Ru(tmm)(CO)3 adsorbed on Ru(10-15) precovered with 8.9 CO per nm², 1.69 nm² cell, tmm: trimethylenemethane by r2SCAN+rVV10//rev-vdW-DF2 (remark: the same calculation in rev-vdW-DF2 missed its lab check on clean surfaces; an adsorbed state may be short-lived; it may split as it lands) → E_ads − E_ads(clean surface), positive if weaker 1.77 eV
COOH/Rh(211) (methylcyclopentadienyl precoverage 1.7 nm⁻²), slab area 1.78 × 10⁻¹⁴ cm² per cell by optB88-vdW//rev-vdW-DF2 (remark: the same calculation in rev-vdW-DF2 missed its lab check on clean surfaces; the layer has a lower arrangement that the search missed; the clean surface's cell may differ in width) → E_ads − E_ads(clean surface), positive if weaker -0.16 eV